We ran r2SCAN+rVV10 on TlCrCl$_{3}$ (C2/c) and found that its net moment is 0.00 μB/atom.